Computed values

formula & symmetry & theory & remark & result \\
\hline
cubic Sc₁₂Pd₆Bi & #204 & DFT (r2SCAN) & - & volume 21.4 Å³/atom \\
Cs2Ag2PuTe4 & C2/m & hybrid DFT (HSE06) & HSE06 closes the semilocal gap, though in our runs on magnetic salts it nearly always widened so narrow a gap, so its electrons may have settled in another state & theoretical band gap 0.00 eV \\
orthorhombic Rb₇H₅Se & #63 & r2SCAN+rVV10 & - & electrons per atom (filled shells, Rb 4p) 6.0; band centre from the valence band top (filled shells, Rb 4p) -11.31 eV; electrons per atom (filled shells, H 1s) 1.6; band centre from the valence band top (filled shells, H 1s) -1.28 eV; electrons per atom (filled shells, Se 4p) 5.4; band centre from the valence band top (filled shells, Se 4p) -0.64 eV \\
Ca6AuZn5 & Cmmm & DFT (r2SCAN) & metallic, and in good metals electrons carry most of the heat & bulk over shear modulus 1.60; longitudinal sound speed 4.07 km/s; transverse sound speed 2.38 km/s; mean sound speed 2.64 km/s; Debye temperature 272 K; minimum lattice thermal conductivity 0.59 W/(m K) \\
C6H9Cl3O & P21/c & hybrid DFT (HSE06) & - & theoretical band gap 5.31 eV \\
trigonal LiPbCeBr₆ & #163 & hybrid DFT (HSE06) & - & sizes of the largest moments within atomic spheres (Ce) 0.99 μB \\
YHf2P3 & Immm & DFT (r2SCAN) & - & mean interband ε2 from 800 to 2500 nm 15 \\
C9H6O & P212121 & r2SCAN + SOC & - & valence spin splitting 0.00 meV; conduction spin splitting 0.00 meV \\
tetragonal Cs₂HgI₂F₂ & #139 & r2SCAN+rVV10 & - & mean Bader basin volume (Cs) 33.9 Å³; mean Bader basin volume (Hg) 20.9 Å³; mean Bader basin volume (I) 50.2 Å³; mean Bader basin volume (F) 15.6 Å³ \\
Mg3Pt3Ga2 & P63/mcm & DFT (r2SCAN) & - & colour CIELAB (L*) 87; colour CIELAB (a*) 4; colour CIELAB (b*) 7; colour CIELAB (C*) 8 \\
B19 MoRh & - & DFT (r2SCAN) & - & colour CIELAB (L*) 83; colour CIELAB (a*) -1; colour CIELAB (b*) -2; colour CIELAB (C*) 2 \\
Ag5ZnSb & P4/mmm & DFT (r2SCAN) & - & permittivity at 633 nm (ε1) -16; permittivity at 633 nm (ε2) 9.2 \\